Calculated properties

Crystal & Case & Method & Remark & Distance from Ta to B (the 3 nearest B) [Å] & Stretching force constant between Ta and B (the 3 nearest B) [eV/Å²] & Distance from Ta to B (the 4th nearest B) [Å] & Stretching force constant between Ta and B (the 4th nearest B) [eV/Å²] & Distance from Ta to As (the 3 nearest As) [Å] & Stretching force constant between Ta and As (the 3 nearest As) [eV/Å²] \\
\hline
c-boron monoarsenide & interstitial Ta, charge +1 & DFT-PBEsol & from a small supercell, whose images affect the defect strongly & 2.16 & 10.8 & 2.30 & 9.8 & 2.53 & 8.6 \\